Simulation summary

formula; symmetry; case; theory; result
HfZrS2Se2; P21/m; sheet, 1 layer; HISS; calculated energy band gap 1.83 eV
trigonal HfSn₂Se₆; P3̄m1; neutral antisite Se on the Sn sublattice (Se(Sn)), 36-atom simulation cell; r²SCAN+D3(BJ); "avg. 1NN radial relaxation around the defect (+ outward, − inward) -0.020 Å; maximum host-atom displacement 0.022 Å"